Simulation summary

HSE06 hybrid DFT gives Be2BPN4 [I-42m] an energy of formation of -1.1 eV per atom.

HSE06 hybrid DFT predicts that ordered Ge₀.₁₂₅Si₀.₈₇₅O₂ [P3₁21] has a net moment of 0.0 μB per atom.

r2SCAN meta-GGA gives MgGa₁₂O₁₉ [R-3] (temperature: 300) a lattice thermal conductivity in its best direction at 300 K by the Boltzmann equation in r2SCAN of 7.05 W/(m K), a mean lattice thermal conductivity with one isotope of each element at 300 K by the Boltzmann equation in r2SCAN of 7.02 W/(m K), a share of the heat-carrying phonons' scattering that is by four-phonon collisions at 300 K by the Boltzmann equation in r2SCAN of 14.4 %, a free path beyond which half of the heat is carried at 300 K by the Boltzmann equation in r2SCAN of 65.0 nm, a lattice thermal conductivity along a at 300 K by the Boltzmann equation in r2SCAN of 7.05 W/(m K) and a lattice thermal conductivity along b at 300 K by the Boltzmann equation in r2SCAN of 7.05 W/(m K).

DFT (PBEsol) predicts that La₃S₄ [I-43d] has a London penetration depth without defects of 132 nm, a coherence length without defects of 8 nm, a spread of the superconducting gap over the Fermi surface of 13 % and a product of λ and the phonons' mean square energy of 364 meV².

r2SCAN meta-GGA predicts that ScNi₂CuBe₂ [Cmmm] has an energy of formation of -0.4 eV per atom.

r2SCAN meta-GGA gives ordered Sr₂Ge₀.₅Si₀.₅B₂O₇ [P1] an energy of formation of -2.9 eV per atom.

DFT (PBEsol) gives the Nb₄CN₃(01-11) surface [P3m1] a surface energy of 2.1 J/m².

HSE06, on the structure from r2SCAN, of the electrons alone, at long wavelengths predicts that Na₂CuTiO₄ [P-1] has a refractive index of 1.983 and a birefringence of 0.439.

DFT (PBEsol) gives NaCaNi2H6 [Fm-3m] a resistivity at 300 K of 2 μΩ cm.

HSE06, of the electrons alone, at long wavelengths predicts that Sr2BC3O5N3 [R3] has a refractive index of 1.675 and a birefringence of 0.242.

r2SCAN meta-GGA gives MnCo₃ [P4/mmm] a density of 8.30 g/cm³, an energy above competing phases of 15 meV/atom, a cohesive energy of 4.46 eV/atom and a states at Fermi level of 0.69 per eV per atom.

r2SCAN meta-GGA gives SrPb₂Ge₂O₇ [R-3c] a density of 6.15 g/cm³, an energy above competing phases of -1 meV/atom and a cohesive energy of 4.88 eV/atom.

r2SCAN meta-GGA predicts that SrTiPd₂Bi₂ [I-42d] has a density of 8.73 g/cm³, an energy above competing phases of 96 meV/atom and a cohesive energy of 3.79 eV/atom.

r2SCAN meta-GGA predicts that Ruddlesden-Popper Ca₃Ti₂O₇ has an electronic permittivity of 4.87, a lowest optical vibration at Γ of 109 cm⁻¹, a highest vibration at Γ, with the longitudinal shift of 805 cm⁻¹ and a mean frequency of the polar vibrations of 149 cm⁻¹.

r2SCAN+rVV10 predicts that Sr₈Bi₄OF₂ [I4/mmm] has a net moment of 0.0 μB per atom.

Meep, on r2SCAN with the gap of HSE06 predicts that BaCa₄Ge₂N₆ [C2/m] has a wire-grid extinction ratio at 193 nm of 41.9 dB and a wire-grid transmittance at 193 nm of 26 %.